## Ca8Ga2Si (C2/m)
DFT-r2SCAN results
mean net atomic charge of Ca from Bader analysis: 1.16 e
mean net atomic charge of Ga from Bader analysis: -3.10 e
mean net atomic charge of Si from Bader analysis: -3.07 e